First-principles data

KP$_6$ in Pm$\bar{3}$m, No. 221 by r²SCAN -> formation energy 0.45 eV atom⁻¹
IrCo$_2$PdSi$_4$ in Pmmm, No. 47 by r²SCAN -> formation energy -0.17 eV atom⁻¹
CdCoC$_4$N$_4$Se$_4$ in I$\bar{4}$, No. 82 by MACE-MPA-0 (machine-learned potential) (remark: doubtful: it relaxed to a cell whose proportions differ from the given one's by over 8%) -> second-order elastic constant C$_{44}$ 2.50 GPa, isotropic Poisson ratio (VRH) 0.207, longitudinal acoustic velocity (polycrystalline average) 1.644 km s⁻¹, transverse acoustic velocity v$_T$ in polycrystalline form 0.999 km s⁻¹, θ$_D$ from the mean sound velocity 110.8 K
W$_2$Pt$_4$Ni$_3$ in C2/m, No. 12, under uniaxial strain of -1.2% in the [100] direction by r²SCAN -> first-shell Pt bond distance (max.) 2.772 Å, mean transverse strain ε$_{trans}$ 0.417 %
Ti$_2$NbMn$_3$ in P4/mmm, No. 123, under uniaxial strain of -1.5% in the [001] direction by MS-B86bl (remark: doubtful: the k-mesh, or the interpolation on it, may be too coarse) -> density of states within about 0.2 eV of the Fermi energy 0.969 states/eV per atom
CrSn4C5 in P3m1 by PET-OMat-S (machine-learned potential) -> second-order elastic constant C$_{44}$ 59.98 GPa, isotropic Poisson ratio (VRH) 0.245, longitudinal acoustic velocity (polycrystalline average) 6.060 km s⁻¹, transverse acoustic velocity v$_T$ in polycrystalline form 3.522 km s⁻¹, θ$_D$ from the mean sound velocity 468.0 K
Rb$_2$AsSnH in P2$_1$/m, No. 11 by r²SCAN -> G$_H$ 8.46 GPa, E$_{VRH}$ 22.12 GPa, isotropic Poisson ratio (VRH) 0.307, longitudinal acoustic velocity (polycrystalline average) 2.825 km s⁻¹, transverse acoustic velocity v$_T$ in polycrystalline form 1.489 km s⁻¹
TiWRu$_3$Co$_2$Ni in I2$_1$2$_1$2$_1$, No. 24 by BEEF-vdW -> density of states within about 0.4 eV of the Fermi energy 1.063 states/eV per atom